First-principles data

crystal; space group; functional; result
Ba5Pd2Sb; I4/mcm; r2SCAN; "plasma frequency ωp 1.71 eV; root mean square (RMS) electron velocity on the Fermi surface 2.35 ×10⁵ m/s; resistivity–mean free path product (ρλ) 42.5 ×10⁻¹⁶ Ω m²; smallest principal plasma frequency 1.31 eV; maximum plasma energy ħω_p 1.88 eV; ρλ product along the best axis 35.4 ×10⁻¹⁶ Ω m²"
Tl4N2Br5; C2/m; r²SCAN+rVV10; "plasma frequency ωp 1.25 eV; root mean square (RMS) electron velocity on the Fermi surface 2.42 ×10⁵ m/s; resistivity–mean free path product (ρλ) 79.5 ×10⁻¹⁶ Ω m²; smallest principal plasma frequency 0.44 eV; maximum plasma energy ħω_p 1.56 eV; ρλ product along the best axis 53.8 ×10⁻¹⁶ Ω m²"
Ca3Hf3TaN8; R-3m; r2SCAN; "plasma frequency ωp 1.93 eV; root mean square (RMS) electron velocity on the Fermi surface 3.02 ×10⁵ m/s; resistivity–mean free path product (ρλ) 42.3 ×10⁻¹⁶ Ω m²; smallest principal plasma frequency 1.43 eV; maximum plasma energy ħω_p 2.14 eV; ρλ product along the best axis 35.6 ×10⁻¹⁶ Ω m²"
ScRhAu2; P4/mmm; r2SCAN; "plasma frequency ωp 3.00 eV; root mean square (RMS) electron velocity on the Fermi surface 5.67 ×10⁵ m/s; resistivity–mean free path product (ρλ) 35.0 ×10⁻¹⁶ Ω m²; smallest principal plasma frequency 2.67 eV; maximum plasma energy ħω_p 3.15 eV; ρλ product along the best axis 30.5 ×10⁻¹⁶ Ω m²"
Cs2MgZn3F12; R-3m; r2SCAN; "plasma frequency ωp 1.25 eV; root mean square (RMS) electron velocity on the Fermi surface 1.82 ×10⁵ m/s; resistivity–mean free path product (ρλ) 62.1 ×10⁻¹⁶ Ω m²; smallest principal plasma frequency 0.83 eV; maximum plasma energy ħω_p 1.42 eV; ρλ product along the best axis 50.0 ×10⁻¹⁶ Ω m²"
ZrPd6Pt; P4/mmm; r2SCAN; "plasma frequency ωp 4.05 eV; root mean square (RMS) electron velocity on the Fermi surface 3.54 ×10⁵ m/s; resistivity–mean free path product (ρλ) 13.2 ×10⁻¹⁶ Ω m²; smallest principal plasma frequency 3.65 eV; maximum plasma energy ħω_p 4.24 eV; ρλ product along the best axis 12.8 ×10⁻¹⁶ Ω m²"
CaYAgSn; F-43m; r2SCAN; "plasma frequency ωp 3.63 eV; root mean square (RMS) electron velocity on the Fermi surface 5.69 ×10⁵ m/s; resistivity–mean free path product (ρλ) 22.9 ×10⁻¹⁶ Ω m²"
NiPt; P4/nmm; r2SCAN; "plasma frequency ωp 6.66 eV; root mean square (RMS) electron velocity on the Fermi surface 5.41 ×10⁵ m/s; resistivity–mean free path product (ρλ) 7.02 ×10⁻¹⁶ Ω m²; smallest principal plasma frequency 5.76 eV; maximum plasma energy ħω_p 7.07 eV; ρλ product along the best axis 6.47 ×10⁻¹⁶ Ω m²"
MnIr4Al5; P4/mmm; r2SCAN; "plasma frequency ωp 3.75 eV; root mean square (RMS) electron velocity on the Fermi surface 6.58 ×10⁵ m/s; resistivity–mean free path product (ρλ) 25.1 ×10⁻¹⁶ Ω m²; smallest principal plasma frequency 2.92 eV; maximum plasma energy ħω_p 4.11 eV; ρλ product along the best axis 20.9 ×10⁻¹⁶ Ω m²"
LaZrZn2; P4/mmm; r2SCAN; "plasma frequency ωp 3.43 eV; root mean square (RMS) electron velocity on the Fermi surface 3.75 ×10⁵ m/s; resistivity–mean free path product (ρλ) 17.5 ×10⁻¹⁶ Ω m²; smallest principal plasma frequency 2.47 eV; maximum plasma energy ħω_p 3.82 eV; ρλ product along the best axis 14.5 ×10⁻¹⁶ Ω m²"
LaMgIn2; P4/mmm; r2SCAN; "plasma frequency ωp 4.54 eV; root mean square (RMS) electron velocity on the Fermi surface 7.73 ×10⁵ m/s; resistivity–mean free path product (ρλ) 19.1 ×10⁻¹⁶ Ω m²; smallest principal plasma frequency 4.42 eV; maximum plasma energy ħω_p 4.60 eV; ρλ product along the best axis 18.8 ×10⁻¹⁶ Ω m²"
TiMnP; P-62m; r2SCAN; "plasma frequency ωp 2.24 eV; root mean square (RMS) electron velocity on the Fermi surface 2.33 ×10⁵ m/s; resistivity–mean free path product (ρλ) 24.7 ×10⁻¹⁶ Ω m²; smallest principal plasma frequency 1.99 eV; maximum plasma energy ħω_p 2.66 eV; ρλ product along the best axis 17.9 ×10⁻¹⁶ Ω m²"